Task: estimate the DFT (PBE) result for the antifluorite Be2B(111) surface in Fm-3m, No. 225 (15.8 Å film).
Answer: density of states within about 0.2 eV of the Fermi level 0.321 states/eV per atom

Task: estimate the DFT (PBE) result for the (110) surface of FeCo3 in P4/mmm (5.3 Å film).
Answer: density of states within about 0.2 eV of the Fermi level 1.244 states/eV per atom, spin polarisation near the Fermi level -73.51 % and largest spin moment on one atom 2.949 μB

Q: What does DFT (PBEsol) give for the HfZrZn(110) surface in I4mm, No. 107 (11.4 Å film)?
A: The density of states within about 0.2 eV of the Fermi level is 0.986 states/eV per atom.

Task: estimate the optB88-vdW result for a (100) slab of LaFeSi (about 8 Å thick (on the ordered crystal's own axes), with Y for the outermost La).
Answer: density of states within about 0.2 eV of the Fermi level 0.797 states/eV per atom, spin polarisation near the Fermi level -30.62 % and largest spin moment on one atom 1.416 μB

Task: estimate the DFT (PBE) result for the NiFe(11-20) surface in P-6m2, No. 187 (6.3 Å film).
Answer: density of states within about 0.2 eV of the Fermi level 1.048 states/eV per atom, spin polarisation near the Fermi level -71.11 % and largest spin moment on one atom 2.993 μB

Task: estimate the DFT (r2SCAN) result for the (110) surface of Fe5Co4Ni in P4/mmm (5.9 Å film) (remark: doubtful).
Answer: density of states within about 0.2 eV of the Fermi level 0.474 states/eV per atom and spin polarisation near the Fermi level -52.92 %

Task: estimate the optB86b-vdW+U result for TiWO4 in I-4m2, No. 119.
Answer: density of states within about 0.2 eV of the Fermi level 0.323 states/eV per atom

Q: What does DFT (PBE) give for the In2TeSe(110) surface in P4/mmm, No. 123 (6.1 Å film)?
A: The density of states within about 0.2 eV of the Fermi level is 0.395 states/eV per atom.

Q: What does DFT (r2SCAN) give for the (311) surface of CoCu2 in Fm-3m (8.2 Å film)?
A: The density of states within about 0.2 eV of the Fermi level is 0.537 states/eV per atom, the spin polarisation near the Fermi level is -37.94 % and the largest spin moment on one atom is 1.966 μB.

Task: estimate the RPBE result for the ScVC2(11-20) surface in R-3m, No. 166 (7.7 Å film).
Answer: density of states within about 0.2 eV of the Fermi level 0.408 states/eV per atom

Q: What does LDA (VWN) give for a two-dimensional crystal of NbS2 in P6_3mc, No. 186 (1 layer)?
A: The density of states within about 0.2 eV of the Fermi level is 0.601 states/eV per atom.

Task: estimate the DFT (PBE) result for the RuCuAl4(11-20) surface in R-3m, No. 166 (6.2 Å film).
Answer: density of states within about 0.2 eV of the Fermi level 0.652 states/eV per atom

Q: What does DFT (r2SCAN) give for the LaCu2In(110) surface in Fm-3m, No. 225 (9.6 Å film)?
A: The density of states within about 0.2 eV of the Fermi level is 0.657 states/eV per atom.

Task: estimate the DFT (r2SCAN) result for the (11-20) surface of CrMo3C2N2 in P-6m2 (7.1 Å film) (remark: doubtful).
Answer: density of states within about 0.2 eV of the Fermi level 0.550 states/eV per atom

Q: What does DFT (PBE) give for the (0001) surface of Al3Ni2 in R-3m (9.9 Å film)?
A: The density of states within about 0.2 eV of the Fermi level is 0.464 states/eV per atom.

Task: estimate the DFT (PBE) result for Mn2Cu3 in C2/m, No. 12.
Answer: density of states within about 0.2 eV of the Fermi level 0.681 states/eV per atom, spin polarisation near the Fermi level -36.05 % and largest spin moment on one atom 3.245 μB

Task: estimate the RPBE result for the Fe2Mn(0001) surface in P-3m1, No. 164 (6.0 Å film) (remark: not the ground state; doubtful).
Answer: density of states within about 0.2 eV of the Fermi level 1.298 states/eV per atom, spin polarisation near the Fermi level -13.60 % and largest spin moment on one atom 1.392 μB

Q: What does PBE+D3(BJ) give for a two-dimensional crystal of IrAsI in P3m1, No. 156 (4 layers)?
A: The density of states within about 0.2 eV of the Fermi level is 0.537 states/eV per atom.

Task: estimate the DFT (r2SCAN) result for PdSn4 in Ccce.
Answer: density of states within about 0.2 eV of the Fermi level 0.322 states/eV per atom

Task: estimate the DFT (PBE) result for the (101) surface of Mn2B in I4/mcm (4.8 Å film) (remark: doubtful).
Answer: density of states within about 0.2 eV of the Fermi level 1.335 states/eV per atom

Q: What does DFT (PBE) give for the Mn2NiAuSb2(11-20) surface in R3m, No. 160 (4.3 Å film) (remark: doubtful)?
A: The density of states within about 0.2 eV of the Fermi level is 0.298 states/eV per atom and the spin polarisation near the Fermi level is 74.81 %.

Q: What does DFT (PBE) give for the CoB(100) surface in Pnma, No. 62 (7.6 Å film)?
A: The density of states within about 0.2 eV of the Fermi level is 0.683 states/eV per atom.

Q: What does DFT (r2SCAN) give for NbSSe in P63mc?
A: The density of states within about 0.2 eV of the Fermi level is 0.880 states/eV per atom.

Task: estimate the AM05 result for the (110) surface of WNi in P4/mmm (3.7 Å film).
Answer: density of states within about 0.2 eV of the Fermi level 1.299 states/eV per atom

Q: What does DFT (PBEsol) give for the Ta2CN(11-20) surface in P3m1, No. 156 (9.7 Å film)?
A: The density of states within about 0.2 eV of the Fermi level is 0.488 states/eV per atom.

Task: estimate the PBE+D3 result for the CuBiOTe(100) surface in P4/nmm, No. 129 (6.0 Å film) (remark: doubtful).
Answer: density of states within about 0.2 eV of the Fermi level 0.165 states/eV per atom

Task: estimate the DFT (PBE) result for the TiTaNbC3(11-20) surface in P3m1, No. 156 (9.3 Å film).
Answer: density of states within about 0.2 eV of the Fermi level 0.364 states/eV per atom

Q: What does DFT (PBE) give for the (010) surface of WMoO4 in Cmmm (10.5 Å film)?
A: The density of states within about 0.2 eV of the Fermi level is 0.419 states/eV per atom.

Q: What does PBE+D3(BJ) give for the Cu2AlN2I(100) surface in I-4m2, No. 119 (7.6 Å film)?
A: The density of states within about 0.2 eV of the Fermi level is 0.648 states/eV per atom.

Task: estimate the DFT (PBEsol) result for the ZrCuSiP(100) surface in P4/nmm, No. 129 (7.1 Å film).
Answer: density of states within about 0.2 eV of the Fermi level 0.481 states/eV per atom

Q: What does DFT (PBEsol) give for the (0001) surface of C40 NbSi2 in P6422 (4.4 Å film)?
A: The density of states within about 0.2 eV of the Fermi level is 0.556 states/eV per atom.

Q: What does vdW-DF-C09 give for the LiCdO2(11-20) surface in R-3m, No. 166 (9.6 Å film)?
A: The density of states within about 0.2 eV of the Fermi level is 0.875 states/eV per atom.